Compound  Symmetry  Case  Functional  Remark  Work function [eV]
PtTe5 (100)  Cmmm  t_film = 4.1 Å  r2SCAN+SOC  doubtful  5.00
Hf5PtZn4 (101)  P4/mmm  t_film = 12.9 Å  r2SCAN meta-GGA  -  4.07
Zr2Co2Au (100)  P4/mbm  t_film = 6.9 Å  DFT-LDA  -  3.32
UTcC2 (001)  Pnma  t_film = 11.0 Å  HSEsol  -  4.89
Zr2Si (001)  I4/mmm  t_film = 7.6 Å  DFT (PBEsol)  -  3.29
IrSb2 (001)  P21/c  t_film = 6.1 Å  SCAN  doubtful  4.34
Zr3C  -  thin (11-20)-oriented layer, approximately 8 Å thick, with Hf on the outermost Zr sites  r2SCAN meta-GGA  -  3.32
CaAg2Ga (10-10)  R-3m  t_film = 7.8 Å  DFT (PBEsol)  -  3.66